* As14 S8 Te13 (No. 148): r2SCAN+rVV10 ρ 5.41 g/cm³, E_hull (compound itself excluded from the hull) 50 meV per atom, cohesive energy per atom 2.89 eV atom⁻¹
* Ce2 N3 Ni1 (No. 71): r2SCAN meta-GGA ρ 7.99 g/cm³, E_hull (compound itself excluded from the hull) -81 meV per atom, cohesive energy per atom 5.81 eV atom⁻¹, density of states at the Fermi level 0.62 per eV per atom
* Bi1 Fe1 Pd6 (No. 225): r2SCAN meta-GGA ρ 11.87 g/cm³, E_hull (compound itself excluded from the hull) 41 meV per atom, cohesive energy per atom 4.10 eV atom⁻¹, density of states at the Fermi level 0.18 per eV per atom
* Fe2P-type Pd2Ge: r2SCAN meta-GGA ρ 10.49 g/cm³, E_hull (compound itself excluded from the hull) -64 meV per atom, cohesive energy per atom 4.54 eV atom⁻¹, density of states at the Fermi level 0.21 per eV per atom [observed: density 10.69 g/cm³ (Fe2P type, X-ray density)]
* O9 Pb1 V4 (No. 85): r2SCAN+U ρ 5.00 g/cm³, E_hull (compound itself excluded from the hull) 26 meV per atom
* Ag1 O6 Sb1 Te1 (No. 74): r2SCAN meta-GGA ρ 5.70 g/cm³, E_hull (compound itself excluded from the hull) 17 meV per atom, cohesive energy per atom 3.81 eV atom⁻¹
* Bi1 S3 Sb1 (No. 62): r2SCAN+rVV10 ρ 5.68 g/cm³, E_hull (compound itself excluded from the hull) 4 meV per atom, cohesive energy per atom 3.30 eV atom⁻¹
* Mg2 S1 Se1 (No. 166): r2SCAN+rVV10 ρ 3.51 g/cm³, E_hull (compound itself excluded from the hull) 13 meV per atom, cohesive energy per atom 3.93 eV atom⁻¹
* Ba1 Ga3 Ru1 (No. 221): DFT (PBEsol) ρ 6.73 g/cm³, E_hull (compound itself excluded from the hull) -39 meV per atom, density of states at the Fermi level 0.55 per eV per atom
* Ga2 I6 Zr1 (No. 148): r2SCAN+D4 ρ 4.74 g/cm³, E_hull (compound itself excluded from the hull) 18 meV per atom
* Ir1 Li2 O3 (No. 2): r2SCAN meta-GGA ρ 7.88 g/cm³, E_hull (compound itself excluded from the hull) 9 meV per atom
* SbSi2Te4 (C2/m): r2SCAN+rVV10 ρ 5.66 g/cm³, E_hull (compound itself excluded from the hull) 223 meV per atom, cohesive energy per atom 3.10 eV atom⁻¹, density of states at the Fermi level 0.28 per eV per atom